Simulation summary

YZnInTe3 (Cmcm, no. 63)
functional: r²SCAN+rVV10
relative mass loss Δm/m0 for the first Te removal step: 9.8 %